DFT results

We ran r2SCAN on Zn3O in Pc and found that its calculated density is 6.46 g/cm³, its signed distance to the hull of all other phases (positive above) is 49 meV/atom, its cohesive energy (E_coh) is 2.58 eV/atom and its N(E_F) is 0.13 per eV per atom.

When O₇PdTa₂ in Cmmm is calculated with r2SCAN+rVV10, the calculated density is 7.27 g/cm³, the signed distance to the hull of all other phases (positive above) is 244 meV/atom, the cohesive energy (E_coh) is 6.21 eV/atom and the N(E_F) is 0.14 per eV per atom.